{"compound": "CaMgNi2Ge2", "space_group": "P-3m1", "method": "r2SCAN meta-GGA", "ρλ figure of merit along the worst transport axis [×10⁻¹⁶ Ω m²]": 41.6}
{"compound": "hexagonal LaCo4Ga6", "space_group": "P-6m2", "method": "r2SCAN meta-GGA", "ρλ figure of merit along the worst transport axis [×10⁻¹⁶ Ω m²]": 29.9}
{"compound": "tetragonal Y2MnCuC", "space_group": "P4/mmm", "method": "r2SCAN meta-GGA", "ρλ figure of merit along the worst transport axis [×10⁻¹⁶ Ω m²]": 25.2}
{"compound": "tetragonal LaSc4Al5", "space_group": "P4/mmm", "method": "r2SCAN meta-GGA", "ρλ figure of merit along the worst transport axis [×10⁻¹⁶ Ω m²]": 59.0}